First-principles data

r2SCAN+rVV10 predicts that rhombohedral stannous sulfide (R-3m, rhombohedral) has an energy of formation of -0.42 eV/atom. In experiments on SnS (Pnma), the formation enthalpy is -100 kJ/mol (298 K).